First-principles data

Compound, Functional, Formation energy per atom [eV per atom]
MAX-phase Ti₂GeC, BLYP, -0.7
L12 Rh₃Zr, vdW-DF3-opt2, -0.7